Computed values

Crystal & Symmetry & System & Theory & Result \\
\hline
cubic Pb₂TiSnO₆ & Fm3̄m & - & DFT (LDA) & volume per atom 12.6 Å3/atom \\
rhombohedral InAl₄P₂As₃ & R3m & - & PET-MAD-S 1.6 (machine-learned potential) & enthalpy of formation -0.58 eV/atom \\
Ga2AlAs3 & Imm2 & (010) surface, 6.1 Å film & HSE06@PBE & calculated band gap 0.98 eV \\
Sr2NiMoO6 & I4/m & N substituting for O (4-fold site), 16.7% N & mBJ & M_tot per cell 1 μB; maximum spin magnetic moment on a single atom 1.137 μB \\